First-principles data

Sr₂₄Hf₃TcO₃₂ (Pm-3m) was studied in DFT (r2SCAN), where its heat of formation equals -3.07 eV atom⁻¹.
Nd₂O₃ (P-3m1) was studied in DFT (r2SCAN), where its heat of formation equals -3.63 eV atom⁻¹. In experiments on Nd2O3 (P-3m1), the formation enthalpy is -435.1 kcal/mol.
Within r2SCAN+rVV10, BiIn₃Te₂ (I4/mmm) is found to have a heat of formation of -0.28 eV atom⁻¹.
Within r2SCAN+U, Ni8Rh15TiO32 (Cm) is found to have a heat of formation of -1.10 eV atom⁻¹.
CaMgO₂ (R-3m) was studied in r2SCAN+rVV10, where its heat of formation equals -3.06 eV atom⁻¹.
Within r2SCAN+D4, Zr2PSe2 (P63mc) is found to have a heat of formation of -1.56 eV atom⁻¹.
Within DFT (r2SCAN), half-Heusler HfCoSb (F-43m) (no spin) is found to have a heat of formation of -0.69 eV atom⁻¹.
Within DFT (r2SCAN), BiBO₃ (P2₁/c) is found to have a heat of formation of -1.99 eV atom⁻¹.